{"formula": "RbKTiCl6", "sg": "F-43m", "xc": "rSCAN", "remark": "doubtful: it includes the strain energy of another functional's geometry", "energy of mixing from K2TiCl6 and Rb2TiCl6 in the Fm-3m structure [meV/atom]": 1.052}